First-principles data

Q: What does RPBE give for Cu(111) at +2% strain, 235 °C, 10000 Pa (remark: counted from water less hydrogen)?
A: The energy of O* is 0.95 eV.

Q: What does our DFT code (PBE) give for Pt/Rh(111), 160 °C, 100 Pa (remark: counted from water less hydrogen)?
A: The energy of O* is 1.92 eV.

Q: What does our DFT code (PBE) give for Au3Ag/Ir(111), 200 °C, 1000 Pa (remark: counted from water less hydrogen)?
A: The energy of O* is 2.63 eV.

Q: What does our DFT code (PBE) give for Pt/Ru(0001) at +1.5% strain, 400 °C, 100 Pa (remark: counted from water less hydrogen)?
A: The energy of O* is 1.84 eV.

Task: estimate the DFT code (PBE) result for Os3Ir/Ru(0001) (T = 300 °C, p = 100 Pa) (remark: counted from water less hydrogen).
Answer: energy of O* -0.15 eV

Task: estimate the VASP (RPBE) result for the Os(0001)-supported Ir3Re overlayer (applied strain +2%, 25 °C, 10000 Pa) (remark: counted from water less hydrogen).
Answer: energy of O* 0.31 eV

Task: estimate the DFT code (PBE) result for the Cu(111)-supported Cu3Pd overlayer (applied strain +1.5%, 400 °C, 100 Pa) (remark: counted from water less hydrogen).
Answer: energy of O* 1.09 eV

Task: estimate the VASP (RPBE) result for Pt3Au/Pt(111) (T = 350 °C, p = 100 Pa) (remark: counted from water less hydrogen).
Answer: energy of O* 1.22 eV